Computed values

BN2Na3 (P42/mnm, tetragonal) by r2SCAN => electronic permittivity 3.15, lowest optical vibration 59 cm⁻¹, highest vibration at Γ, with the longitudinal shift 1710 cm⁻¹, polar coupling factor 1/ε∞ − 1/ε0 0.233
C6N6OsZn2 (Immm, orthorhombic) by r2SCAN => electronic permittivity 2.62
epsilon-vanadyl phosphate (Cc, monoclinic) by r2SCAN => electronic permittivity 4.25, lowest optical vibration at Γ 107 cm⁻¹, highest vibration at Γ, with the longitudinal shift 1202 cm⁻¹, mean frequency of the polar vibrations 347 cm⁻¹
Cs2O12Sr2W3 (P213, cubic) by r2SCAN => electronic permittivity 2.53, lowest optical vibration at Γ -39 cm⁻¹, highest vibration at Γ, with the longitudinal shift 975 cm⁻¹
AgSiP (R3m) by HSE06 => electronic permittivity 10.61, lowest optical vibration at Γ 84 cm⁻¹, highest vibration at Γ, with the longitudinal shift 532 cm⁻¹
BiLiS2 (I41/amd, tetragonal) by r2SCAN => electronic permittivity 15.60
BrI2Rb (Pnma, orthorhombic) by r2SCAN => electronic permittivity 4.36
CaLiSb (F-43m, cubic) by r2SCAN => electronic permittivity 6.33